First-principles data

According to r2SCAN+rVV10, a C atom (in C2H5; bonded to 3 H and C, and to Mo of the surface) of reacted AlEt3 (split into C4H10Al (on Mo) and C2H5 (on Mo)) on pristine Mo(110) (at a coverage of 0.89/nm²) (remark: other products may be lower) has a smallest bond length d(C–H) of 1.09 Å, a length of the longest carbon–hydrogen bond of 1.15 Å, a d_C-C of 1.52 Å, a C(adsorbate)-Mo(surface) bond distance of 2.50 Å and a z coordinate relative to the highest non-hydrogen atom of the slab without adsorbate of 2.6 Å.

At the r2SCAN+rVV10 level, a C atom (in C2H6N; bonded to 3 H and N; C-N 1.47 Å; one of 2 alike) of reacted Sn(NMe2)4 (split into C4H12N2Sn (with no bond to the surface), C2H6N (on Si) and C3H9N (with CH3 from the slab, with no bond to the surface)) on (101)-oriented α-cristobalite SiO$_{2}$ with surface concentrations of 2.4 × 10¹⁴ OSi(CH3)3/cm² and 2.4 × 10¹⁴ OH/cm² (at a coverage of 0.61/nm²) (remark: one of several forms of this termination; other products may be lower) shows a smallest bond length d(C–H) of 1.09 Å, a length of the longest carbon–hydrogen bond of 1.10 Å and a z coordinate relative to the highest non-hydrogen atom of the slab without adsorbate of -1.1 Å.